Calculated properties

r2SCAN gives a neutral Ge vacancy (site 6 of 7) in Ge7Sn (Pmn2_1) (periodic cell with 32 atoms) a computed occupied-unoccupied gap of 0.000 eV.

r²SCAN+D3(BJ) predicts that a two-dimensional (2D) nanosheet of 3R-Nb2CS2 (thickness of 2 layers) (remark: doubtful) has a work function Φ of 5.73 eV.